Calculated properties

Q: What does LAK on r2SCAN geometries give for a Ga atom (with a share of the trapped electrons; neighbours O at 1.82, 1.95 and 1.95 Å; nearest metal Zn at 2.81 Å; 1.39 Å from the defect) at an O vacancy (charge 0; the missing O was bonded to 2 In, 1 Ga and 1 Zn; nearest metals Ga at 1.4 Å, In at 2.0 Å, Zn at 2.5 Å, In at 2.7 Å and Zn at 3.2 Å) in amorphous-phase InGaZnO$_4$ (remark: such values missed their lab check; a learned potential made the glass)?
A: The ⁷¹Ga C_Q is -21.8 MHz and the η (EFG) is 0.17.